Calculated properties

Task: estimate the r²SCAN result for tetragonal HfO₂ in P42/nmc with non-compensating O vacancies at 6.25% of the O sites (fully relaxed Hf₃₂O₆₀ supercell) (remark: not checked against measurements; the tetragonal cell is distorted, and is tetragonal only on average).
Answer: shortest edge of the pseudocubic cell 5.058 Å, middle edge of the pseudocubic cell 5.058 Å and longest edge of the pseudocubic cell 5.175 Å